compound  space group  system  theory  remark  result
gas-phase InH<sub>2</sub>(NH<sub>3</sub>) fragmenting into InH(NH<sub>3</sub>) and atomic hydrogen  -  -  CCSD(T)//ωB97X-D3(BJ)  not checked against measurements  BDE(0 K) 1.61 eV
an isolated pair of neutral Al and Rb atoms  -  lowest electronic state found, head-on collision, by centre-of-mass energy  scalar-relativistic Hartree-Fock  not checked against measurements  distance of closest approach at 1 eV 2.531 Å; distance of closest approach at 3 eV 2.154 Å; distance of closest approach at 10 eV 1.716 Å; distance of closest approach at 30 eV 1.371 Å; distance of closest approach at 100 eV 1.021 Å; distance of closest approach at 300 eV 0.731 Å
gaseous ZnH(SiMe3)  -  name: hydrido(trimethylsilyl)zinc  r2SCAN-D4//ωB97X-D3(BJ)  not checked against measurements  ionisation energy (vertical) 8.34 eV; adiabatic ionization potential 7.78 eV
reaction [Au(H<sub>2</sub>O)<sub>4</sub>]³⁺ + Br⁻ ⇌ [AuBr(H<sub>2</sub>O)<sub>3</sub>]²⁺ + H<sub>2</sub>O in aqueous solution  -  -  ωB97M-V/C-PCM//B3LYP-D4 with no outer waters  the same calculation in ωB97M-V/SMD missed its lab check  log10 of the association constant at 25 °C 34.1
monoclinic ZrO2  P21/c  Sb on Zr's site, charge +1, no free-carrier scattering, 1e20 defects/cm³  PBEsol (partly with r2SCAN force constants) + T-matrix and Boltzmann transport  the same calculation in r2SCAN missed its lab check on dopants that give free carriers; the defect's scattering is probably a little low; the host's anharmonic force constants fit less well than usual  average phonon-defect scattering rate at 1.5 THz due to force-constant changes only 13 ns⁻¹; average phonon-defect scattering rate at 2 THz due to force-constant changes only 83 ns⁻¹; average phonon-defect scattering rate at 3 THz due to force-constant changes only 54 ns⁻¹; average phonon-defect scattering rate at 4 THz due to force-constant changes only 42 ns⁻¹; average phonon-defect scattering rate at 6 THz due to force-constant changes only 51 ns⁻¹; average phonon-defect scattering rate at 8 THz due to force-constant changes only 64 ns⁻¹
SiCl<sub>2</sub>SiCl<sub>3</sub>(ads) → SiCl<sub>3</sub>(ads) + SiCl<sub>2</sub>(ads) on ZrSi<sub>2</sub>(021) (Si termination, axis order c < a < b)  -  -  harmonic transition-state theory on RPBE//rev-vdW-DF2  -  log10 k<sub>f</sub>(200 °C) in s⁻¹ 4.1; log10 k<sub>f</sub>(300 °C) in s⁻¹ 5.7; log10 k<sub>f</sub>(400 °C) in s⁻¹ 6.7; log10(k<sub>rev</sub>/s⁻¹) at 300 °C, per site at unit coverages -2.3
polar Pca2₁ phase of Hf<sub>0.5</sub>Zr<sub>0.5</sub>O<sub>2</sub> with 3.12 cat.% Be and compensating vacancies on 1.56% of O sites  -  0 GPa, one Zr<sub>16</sub>Hf<sub>15</sub>BeO<sub>63</sub> quasirandom supercell, lowest of the unconstrained ferroelectric switching paths found, 32 formula units  r2SCAN  not checked against measurements  polarization switching barrier 30.0 meV per formula unit
hydroxylated m-HfO<sub>2</sub>(-111) [2.3 terminal + 2.3 bridging OH nm⁻², 1.5 OH nm⁻² → Br]  -  reaction OH(surface) + 1/2 Br2(g) → Br(surface) + 1/2 O2(g) + 1/2 H2(g), periodic surface cell, 1.31 nm² in area  r2SCAN+rVV10  not checked against measurements  mean energy of reaction for building up this coverage from zero 1.31 eV
β-Si<sub>3</sub>N<sub>4</sub>  -  pair made of a C atom occupying a Si lattice site and a N monovacancy (CSi–VN), charge -2, spin 1/2, on the N site with 3 Si at a mean 1.74 Å, about C1 symmetry, nucleus: N with 1 C at 1.45 Å and 2 Si at 1.72 to 1.75 Å, 1.45 Å from the atom with the most spin  HSE06  -  principal component of A(¹⁴N) with the smallest absolute value -0.44 MHz; intermediate-magnitude principal value of the ¹⁴N hyperfine tensor -1.07 MHz; largest-magnitude principal component of the nitrogen-14 hyperfine interaction 3.56 MHz; part of the ¹⁴N hyperfine constant a<sub>iso</sub> due to core-electron spin polarization -0.40 MHz
methylated amorphous SiO2 (a model of SiOCH), with 2.8 Si-CH3 and 1.4 OH per nm²  -  reaction O-[C6H15Si]* + Ru(EtCp)2 → O-Ru(EtCp)* + [C6H15Si]EtCp (Ru(EtCp)2 = bis(ethylcyclopentadienyl)ruthenium) at a full inhibitor layer of (tert-butyl)(dimethylamino)dimethylsilane (bound by SiMe2(tBu)(NMe2) + H* → SiC6H15* + C2H7N; 0.7 per nm²), 1.45 nm² cell, gas at 10 Pa  transition-state theory on rev-vdW-DF2//r2SCAN+rVV10  not checked against measurements; a structure isn't fully relaxed; from a constrained structure, not a true saddle; one patch of a glass that a learned potential made; the slab may have a lower form; with estimated vibrations  log10(k/s⁻¹) from the adsorbed state at 250 °C -19.8
low-density amorphous InGaZnO<sub>4</sub> (5.24 g/cm³)  -  O atom (bonded to 1 Ga and 3 Zn; 2.87 Å from the defect) at an O vacancy holding one H (charge -1; as H on metal; the missing O was bonded to 1 In, 1 Ga and 1 Zn; nearest metals Ga at 1.8 Å, Zn at 2.1 Å, In at 2.3 Å, Zn at 2.9 Å and Zn at 3.2 Å)  r2SCAN  such values missed their lab check; a learned potential made the glass; it may ionize in a larger cell; metals trap two of the electrons, and in HSE06 such forms are almost never as stable as charge +1  ¹⁷O C_Q -2.63 MHz; η (EFG) 0.88
superlattice of alternating rutile TiO<sub>2</sub> and SiO<sub>2</sub> layers in the (101) orientation  -  1/1 cation-layer stacking, stress-free, P21 symmetry, ideal rutile axes  PBEsol on r2SCAN+rVV10 geometries  not checked against measurements  mean Z*<sub>aa</sub>(O) -2.47 e; bb component of the Born effective charge tensor averaged over O sites -2.48 e; average Born effective charge of O along the c axis -2.81 e
the gas-phase dissociative ionization e⁻ + FeCl2(CO) → FeCl2 + CO⁺ + 2 e⁻  -  -  PBE0-D3(BJ)//ωB97X-D3(BJ)  not checked against measurements  thermodynamic threshold (T = 0 K) 14.55 eV
dissociation of adsorbed CH<sub>3</sub>CH into CH<sub>2</sub>CH* and H* on Al-terminated θ-CuAl<sub>2</sub>(001)  -  -  RPBE//rev-vdW-DF2  -  E<sub>TS</sub> − E<sub>IS</sub>, with the adsorbed reactant as initial state 1.56 eV
zinc-blende GaAs  -  Y atom occupying a Ga lattice site (YGa)  HSE06  -  only stable charge state q 0.00 e
gaseous CoI2  -  name: cobalt diiodide  ωB97X-D3(BJ)  -  vibrational wavenumber in the harmonic approximation (mode 1 out of 4, lowest first) 51 cm^-1; vibrational wavenumber in the harmonic approximation (mode 2 out of 4, lowest first) 53 cm^-1; vibrational wavenumber in the harmonic approximation (mode 3 out of 4, lowest first) 162 cm^-1; vibrational wavenumber in the harmonic approximation (mode 4 out of 4, lowest first) 364 cm^-1
gaseous IrF(NH2)  -  name: amidofluoroiridium  ωB97M-V//ωB97X-D3(BJ)  not checked against measurements; a ground state's spin is unsure; spin-contaminated  electron affinity at the fixed neutral geometry 1.48 eV
interstitial H in a stack of amorphous Al2O3 between Mo(110) electrodes with 6.2 more O per nm²  -  1.1 Å from the electrode's outer plane at interface 1, 8.9×10¹³ per cm²  LAK  one site in one model  ΔN<sub>Bader</sub> of the electrode due to the defect (positive for electrons gained) -0.50; net Bader charge of the H atom -0.55 e
gas-phase reaction ZrH4 + H2O → ZrH3(OH) + H2  -  -  PBE0-D3(BJ)  not checked against measurements  reaction enthalpy ΔH<sub>r</sub> at T = 298 K -196.2 kJ mol⁻¹; entropy of reaction at 298 K and 1 bar -9 J/(mol K)
Se vacancy with added N near the interface of amorphous HfO2 on monolayer WSe2  -  1L-WSe<sub>2</sub> side of interface 1, defect-interface separation 1.6 Å  r2SCAN+rVV10  one site in one model; not checked against measurements  passivation reaction energy (negative if exothermic) exchanging atoms with N2 molecules (Fermi level at mid-gap of monolayer WSe2) -2.33 eV; passivation reaction energy (negative if exothermic) from NH3, releasing 3/2 H2 (Fermi level at mid-gap of monolayer WSe2) -1.33 eV
*CH<sub>3</sub>CO + *O → *CH<sub>2</sub>CO + *OH on Mo(110)  -  -  harmonic transition-state theory on RPBE//rev-vdW-DF2  -  base-10 logarithm of the per-site forward rate constant in s⁻¹ at 200 °C and unit coverages -2.8; base-10 logarithm of the per-site forward rate constant in s⁻¹ at 300 °C and unit coverages -0.2; base-10 logarithm of the per-site forward rate constant in s⁻¹ at 400 °C and unit coverages 1.7; log10(k<sub>rev</sub>/s⁻¹) at 300 °C, per site at unit coverages 8.9
SrMg  Pm-3m, #221  r2SCAN-relaxed structure  PBEsol + Boltzmann transport with a constant mean free path  the same calculation in r2SCAN missed its lab check  low-field Hall coefficient R<sub>0</sub> at T = 295 K 1.27 ×10⁻¹⁰ m³/C
gas-phase reaction Hf(CH3O)(MeCp)2(CH3) + Si(NH2)4 → Hf(NHSi(NH2)3)(MeCp)2(CH3) + CH3OH  -  second reactant: a molecular model of an amino group; surface modeled: silicon nitride  PBE0-D3(BJ)//ωB97X-D3(BJ)  not checked against measurements  enthalpy change of the reaction at 298 K 52.2 kJ mol⁻¹
wurtzite GaN with B on 8.33% of the cation sites  -  (0001) film at -1% biaxial strain, one quasi-random Ga44B4N48 cell  PBEsol  not checked against measurements  ε<sub>⊥</sub>(0) relative to c at fixed strain 9.93; ε<sub>zz</sub> (static, z ∥ c) at constant strain 11.36